Ti5Cr (space group Cmmm, no. 65), (100)-oriented surface, d_slab = 8.9 Å / DFT (r2SCAN) / calculated band gap: 0.0 eV
Mg3Y3PdCuGa (space group P3, no. 143), neutral antisite gallium on the magnesium sublattice, periodic cell with 27 atoms / DFT (PBEsol) / density of states within about 0.4 eV of the Fermi energy: 0.698 states/eV per atom
InGaS2 (space group I4/mcm) / DFT (PBEsol) / heat of formation: -0.5 eV/atom
Ba2MgO3 (space group C2/c, no. 15), (001)-oriented surface, d_slab = 12.5 Å / SG4 (remark: doubtful: it includes the strain energy of another functional's geometry) / γ_surf: 0.7 J/m2
La2CoCrO6 (space group R-3), neutral Cr vacancy, 40-atom cell / DFT (r2SCAN) / calculated largest eigenvalue gap in the neighborhood of the Fermi level: 0.613 eV / calculated energy separation between the highest filled and lowest empty states: 0.000 eV
Y2Pt2Bi (space group P4/mbm, no. 127), (100)-oriented surface, d_slab = 7.9 Å / r²SCAN+SOC / E_vac − EF: 3.4 eV
PdAu3Cu2In3 (space group P-62m, no. 189), (10-10)-oriented surface, d_slab = 13.2 Å / DFT (r2SCAN) / E_vac − EF: 4.8 eV
Zr2Co3Si4 (space group Cmce, no. 64), (110)-oriented surface, d_slab = 4.8 Å / hybrid DFT (HSE06) (remark: doubtful: it includes the strain energy of another functional's geometry) / γ_surf: 2.4 J/m2
BaMnF4 (space group Cmc21, no. 36), (010)-oriented surface, d_slab = 7.5 Å / HSEsol (remark: not the ground state; doubtful: it includes the strain energy of another functional's geometry) / γ_surf: 0.3 J/m2
Al2NP (space group P1, no. 1) / DFT (r2SCAN) (remark: doubtful) / reciprocal of the direction-averaged inverse hole effective mass: 0.478 mₑ
PbSe2 (space group Pa-3, no. 205) / TM / calculated band gap: 0.4 eV
TiVAl2 (space group P4/mmm, no. 123), (110)-oriented surface, d_slab = 7.7 Å / DFT-LDA / density of states within about 0.2 eV of the Fermi energy: 0.909 states/eV per atom
WP2 (space group C2/m), S substituting for P (8-fold site), 1 in 24 / r²SCAN+SOC (remark: doubtful: it includes the strain energy of another functional's geometry) / ΔE_sub: 0.6 eV
RhNiCu2 (space group I-4m2, no. 119) / PET-OMat-S (machine-learned potential) / K0: 179 GPa
CoPtZn2 (space group Fm-3m, no. 225), substitutional copper on the zinc site, 1 out of 16 / vdW-DF2 (remark: doubtful) / spin polarisation near the Fermi level: -19.64 % / net magnetic moment of the simulation cell (spin only): 1.672 μB / largest local magnetic moment (spin contribution): 0.250 μB
ReGe5N6O3 (space group P1), middle pair / PBE0 / calculated energy separation between the highest filled and lowest empty states: 2.485 eV / net magnetic moment of the simulation cell (spin only): 2 μB / largest local magnetic moment (spin contribution): 0.462 μB
Ti2Zr2MoC5 (space group R3m, no. 160), neutral antisite zirconium on the molybdenum sublattice, periodic cell with 40 atoms / DFT (r2SCAN) / density of states within about 0.4 eV of the Fermi energy: 0.225 states/eV per atom
YPtP (space group P-6m2, no. 187), substitutional hafnium on the yttrium site, 1 out of 12 / DFT (r2SCAN) / density of states within about 0.4 eV of the Fermi energy: 0.344 states/eV per atom
Ga2Al10As3P5Sb4 (space group Cm, no. 8) / DFT (PBEsol) / GaAl5As4Sb2–GaAl5P4Sb2 mixing energy (P3m1 endmembers as reference): 4.557 meV atom⁻¹
NbV6Mo2 (space group C2/m, no. 12), (001)-oriented surface, d_slab = 8.7 Å / DFT (PBEsol) / calculated band gap: 0.0 eV
Y4SeS2 (space group R-3m, no. 166), substitutional phosphorus on the sulfur site, 1 out of 8 / DFT (r2SCAN) / ΔE_sub: 0.6 eV
CaPd2Zn2 (space group I4/mmm, no. 139), (100)-oriented surface, d_slab = 8.2 Å / DFT (r2SCAN) / E_vac − EF: 3.7 eV
Fe4PdNi5 (space group Pmmm, no. 47), (110)-oriented surface, d_slab = 6.1 Å / DFT-LDA / density of states within about 0.2 eV of the Fermi energy: 0.975 states/eV per atom / spin polarisation near the Fermi level: -69.90 % / largest local magnetic moment (spin contribution): 2.837 μB
La3IrAu (space group Cmcm, no. 63), (100)-oriented surface, d_slab = 8.3 Å / HSEsol (remark: doubtful: it includes the strain energy of another functional's geometry) / γ_surf: 1.0 J/m2